Computed values

## Mg6Ga5Al(001) (Immm), 19.2 Å film
SCAN+rVV10 results
work function: 3.86 eV

## TaNiGa(11-20) (P-6m2), 10.3 Å film
r²SCAN results
work function: 4.73 eV

## Pt2Sn3(10-11) (R-3c), 11.1 Å film
LDA results
work function: 4.47 eV

## ScTa2Ru(010) (Immm), 6.7 Å film
HISS results
work function: 4.61 eV

## Sc6ZnBi2(10-10) (P-62m), 13.5 Å film
LDA results
work function: 3.56 eV

## InSn5(010) (Cmmm), 7.2 Å film
GGA-PBEsol results
work function: 4.00 eV

## ZrTi3C2S2(11-20) (P3m1), 4.8 Å film
GGA-PBEsol results
work function: 3.72 eV

## Mg4ZnGa(110) (P4/mmm), 6.9 Å film
vdW-DF-C09 results
work function: 3.42 eV

## V3W3N4 (P4mm), (110) surface, 8.2 Å film
MS-B86bl results
work function: 3.39 eV

## SnSi3C(11-20) (R3m), 5.5 Å film
r2SCAN+SOC results
work function: 4.61 eV

## HfZr2S3Se3, arsenic at the sulfur position in a sheet, 1 in 12
SG4 results
work function: 5.80 eV

## Co2MoSi3(11-20) (R3m), 9.5 Å film
GGA-PBEsol results
work function: 4.72 eV

## CuIrS2 (R-3m), (11-20) surface, 3.6 Å film
HSE06 results
work function: 5.00 eV

## Co2AlGe2, (0001) slab, about 9 Å thick (on the ordered crystal's own axes), with Ga for the outermost Ge
SCAN+rVV10 results
work function: 4.98 eV

## LaYZn2In2(11-20) (P-3m1), 7.0 Å film
r2SCAN+rVV10+SOC results
work function: 3.89 eV

## RhPdAs, (10-10) film, about 11 Å thick (on the ordered crystal's own axes)
GGA-PBEsol results
work function: 4.78 eV

## Pt2Ni2Cu5Al(100) (C2), 6.3 Å film
GGA-PBEsol results
work function: 5.09 eV

## Zr3GaN(110) (Cmcm), 9.7 Å film
GGA-PBEsol results
work function: 3.34 eV

## Ca2YGa6(10-10) (P6/mmm), 12.7 Å film
LDA results
work function: 4.30 eV

## TaNi2Al5(100) (I4/mmm), 7.9 Å film
GGA-PBEsol results
work function: 4.46 eV

## HfW2TiO8 (Immm), (001) surface, 6.9 Å film
r²SCAN results
work function: 5.33 eV

## ScHfP2(10-10) (R-3m), 10.6 Å film
optPBE-vdW results
work function: 4.28 eV

## Pd3Ag8(001) (C2/m), 9.8 Å film
LDA results
work function: 4.84 eV

## TiCoGe(100) (Pnma), 6.1 Å film
BEEF-vdW results
work function: 3.45 eV